Calculated properties

At the r2SCAN ΔSCF on r2SCAN+rVV10 geometries level, a C atom (in C8H25HfN4; bonded to 3 H and N; one of 8 alike) of reacted Hf(NMe2)4 (turned into C8H25HfN4 (with H from the slab, on Hf and O)) on a-HfO₂ functionalized with OH at 6.7 groups/nm² (adsorbed at a surface density of 0.84 × 10¹⁴ per cm²) (remark: not checked against measurements; one small patch, and a learned potential made the glass; other products may be lower) shows a C 1s CLS referenced to C bonded to 3 H and N in free Hf(NMe2)4, average of 8 like atoms of -0.61 eV, an initial-state C 1s chemical shift relative to C bonded to 3 H and N in gaseous Hf(NMe2)4, averaged over 8 such sites of 0.22 eV and a final-state part of the C 1s binding-energy shift vs. the mean of 8 C atoms bonded to 3 H and N in gas-phase Hf(NMe2)4 of -0.83 eV.
At the r2SCAN ΔSCF on r2SCAN+rVV10 geometries level, a C atom (bonded to H and 2 C, and to 2 Mo of the surface; one of 2 alike) of intact adsorbed Ru(acac)3 on bare Mo(110) surface (adsorbed at a surface density of 0.65 × 10¹⁴ per cm²) (remark: not checked against measurements; partly dissociated, with a bond stretched by over 18%; at best metastable, as a reacted form is lower) shows a XPS chemical shift of C 1s vs. C bonded to 4 H in CH₄(g) (adsorbate-free surface work function added) of -1.85 eV, a carbon 1s chemical shift (initial-state part, relative to carbon bonded to 4 H in CH₄ vapour, after adding the work function of the surface without adsorbates) of 2.34 eV and a final-state (FS) term of the C 1s CLS (ref. C bound to 4 H in CH₄ gas, adsorbate-free surface WF added) of -4.19 eV.
At the PBEsol ΔSCF on r2SCAN+rVV10 geometries level, a C atom (in C3HCoNO4; bonded to O and Co; one of 3 alike) of reacted Co(CO)3(NO) (turned into C3HCoNO4 (with H from the slab, on Si)) on Si(100)-(2×1) slab with one OH at the same end of every dimer in a row and one H at the opposite end (adsorbed at a surface density of 0.85 × 10¹⁴ per cm²) (remark: not checked against measurements; the surface is metastable, as it has a lower form; other products may be lower; less sure, as electrons probably drifted into a level that the hole pulls down) shows a C 1s CLS vs. gaseous Co(CO)₃(NO) (C site bonded to O and Co) of -2.52 eV.
At the HSE06 ΔSCF on r2SCAN+rVV10 geometries level, a C atom (in C8H20HfN2; bonded to 3 H and C; one of 4 alike) of the adsorbed product of the step O-Hf(NEt2)3* + H → O-Hf(NEt2)2* + HNEt2 (earlier: Hf(NEt2)4 binds at O-H and loses NEt2 as HNEt2) on α-cristobalite SiO2(101) with 4.9 single silanols per nm² (coverage 0.61 per nm²) (remark: not checked against measurements; the product may have lower forms) shows a core-level C 1s binding-energy shift (relative to C bonded to 3 H and C in gaseous Hf(NEt2)4) of -0.07 eV.
At the PBEsol ΔSCF on r2SCAN+rVV10 geometries level, a C atom (in C9H21O3Ti; bonded to H, O and 2 C; one of 3 alike) of the adsorbed product of the step O-H* + Ti(OiPr)4 → O-Ti(OiPr)3* + iPrOH on chlorinated α-Al2O3(0001), with 5.1 terminal Cl and 5.1 bridging OH per nm² (coverage 0.73 per nm²) (remark: not checked against measurements; the product may have lower forms) shows a core-level C 1s binding-energy shift (relative to C bonded to H, O and 2 C in gaseous Ti(OiPr)4) of 1.22 eV.
According to r2SCAN ΔSCF on r2SCAN+rVV10 geometries, a C atom (bonded to 3 H and Si; one of 3 alike) of intact adsorbed SiMe3(OH) on bare RuAl (110) substrate (adsorbed at a surface density of 1.00 × 10¹⁴ per cm²) (remark: not checked against measurements; the hole is probably overscreened in this small cell; a charge-transfer final state, so the main line may lie higher) has a core-level C 1s binding-energy shift (relative to C bonded to 3 H and Si in gaseous SiMe3(OH), after adding the adsorbate-free surface's work function) of 0.18 eV.
According to PBEsol ΔSCF on r2SCAN+rVV10 geometries, a C atom (bonded to 3 H and C; 2.0 Å above the adsorbate-free surface's top heavy atom; one of 2 alike) of intact adsorbed AlEt3 on β-Si₃N₄ (0001) surface without adsorbates (adsorbed at a surface density of 0.67 × 10¹⁴ per cm²) (remark: not checked against measurements; the surface is metastable, as it has a lower form; at best metastable, as a reacted form is lower) has an EB(C 1s) − EB(C 1s of C bonded to 3 H and C in gaseous AlEt3) of 0.46 eV.
At the PBEsol ΔSCF on r2SCAN+rVV10 geometries level, a C atom (in C2H6In; bonded to 3 H and In; one of 2 alike) of the adsorbed product of the step Si-H* + InMe3 → Si-InMe2* + CH4 on hydrogen-passivated Si₀.₅Ge₀.₅(100)-2×1 surface (one H on each dimer atom) (adsorbed at a surface density of 0.82 × 10¹⁴ per cm²) (remark: not checked against measurements; one random arrangement of the alloy; the product may have lower forms) shows a C 1s XPS chemical shift vs. gas-phase In(CH3)3 (C bonded to 3 H and In) of -1.26 eV.
At the PBEsol ΔSCF on r2SCAN+rVV10 geometries level, a C atom (in C10H14CuO4; bonded to H, 2 C and Cu) of the adsorbed product of the step Cu(acac)2 → Cu(acac)* + acac* on bare Cu(111) surface (adsorbed at a surface density of 1.14 × 10¹⁴ per cm²) (remark: not checked against measurements; the product may have lower forms) shows a XPS chemical shift of C 1s vs. C bonded to 4 H in CH₄(g) (adsorbate-free surface work function added) of -1.76 eV.
At the PBEsol ΔSCF on r2SCAN+rVV10 geometries level, a C atom (in C9H17N2Zr; bonded to H, 2 C and Zr; one of 5 alike) of the adsorbed product of the step O-H* + ZrCp(NMe2)3 → O-Zr(C5H5)(NMe2)2* + HNMe2 on hydroxylated β-Ga₂O₃(010) at a terminal OH coverage of 5.8 nm⁻² and a bridging OH coverage of 5.8 nm⁻² (adsorbed at a surface density of 0.73 × 10¹⁴ per cm²) (remark: not checked against measurements; the product may have lower forms) shows a C 1s binding energy shift with respect to C bonded to H, 2 C and Zr in the free CpZr(NMe2)3 molecule of -0.34 eV.
According to PBEsol ΔSCF on r2SCAN+rVV10 geometries, a C atom (bonded to 3 H and Si; one of 3 alike) of intact adsorbed SiMe3(NMe2) on bare GaAs (110) substrate (adsorbed at a surface density of 0.74 × 10¹⁴ per cm²) (remark: not checked against measurements) has a ΔEB(C 1s) relative to C bound to one Si and 3 H in gaseous (CH3)3SiN(CH3)2 of -0.16 eV.
At the PBEsol ΔSCF on r2SCAN geometries level, a complex of an interstitial O atom and substitutional Sc on the Si site in 4H-silicon carbide (4H polytype, charge -1, on the Si site with 4 C at 1.88 to 1.89 Å and the C site with 4 Si at 1.89 Å, atom: C with 1 O at 1.41 Å, 2 Si at 1.79 Å and 1 Sc at 2.16 Å, 1.4 Å from the defect) (remark: such values missed their lab check) shows a C 1s binding energy shift with respect to the corresponding site in the pristine bulk of -0.16 eV and a C 1s core-level shift with respect to the site-averaged pristine bulk value of -0.13 eV.
According to HSE06 ΔSCF on r2SCAN+rVV10 geometries, a C atom (in C4H10Ga; bonded to 3 H and C; one of 2 alike) of reacted GaEt3 (split into C4H10Ga (on Al and N) and C2H5 (on Al)) on bare AlN(10-10) (coverage 1.08 per nm²) (remark: not checked against measurements; other products may be lower) has a ΔEB(C 1s) relative to C bound to 3 H and C in the free Ga(C2H5)3 molecule of 0.05 eV.
According to PBEsol ΔSCF on r2SCAN+rVV10 geometries, a C atom (in C3H5O2; bonded to 2 H and 2 C) of reacted EtCOOH (split into C3H5O2 (on Zr) and H (on O)) on ZrO₂(1̄11) (monoclinic, clean surface) (adsorbed at a surface density of 0.75 × 10¹⁴ per cm²) (remark: not checked against measurements; other products may be lower) has a core-level C 1s binding-energy shift (relative to C bonded to 2 H and 2 C in gaseous EtCOOH) of -1.11 eV.
At the HSE06 ΔSCF on r2SCAN+rVV10 geometries level, a C atom (in C5H7O2; bonded to 3 H and C; one of 2 alike) of reacted acetylacetone (enol) (split into C5H7O2 (on Zn) and H (on O)) on fluorinated wurtzite ZnO(101̄0) slab, 11.9 F per nm² (adsorbed at a surface density of 0.75 × 10¹⁴ per cm²) (remark: not checked against measurements; the surface is metastable, as it has a lower form; other products may be lower) shows a C 1s chemical shift relative to C bonded to 3 H and C in gas-phase Hacac, mean of 2 such atoms of -0.03 eV.
According to r2SCAN ΔSCF on r2SCAN+rVV10 geometries, a C atom (in C6H7N; bonded to H and 2 C; one of 5 alike) of reacted aniline (bonded to the surface, from which H2S came loose) on zb-ZnS(110) with one H₂S per outermost Zn, 1/3 dissociated into SH + H (adsorbed at a surface density of 0.82 × 10¹⁴ per cm²) (remark: not checked against measurements; the surface is metastable, as it has a lower form; other products may be lower) has a C 1s binding energy shift referenced to the C bonded to H and 2 C in gas-phase C6H5NH2, average of 5 such atoms of -0.51 eV, an initial-state part of the C 1s shift (relative to C bonded to H and 2 C in gaseous aniline, a mean over 5 such atoms) of 0.69 eV and a final-state (screening) part of the C 1s shift (relative to C bonded to H and 2 C in gaseous aniline, a mean over 5 such atoms) of -1.20 eV.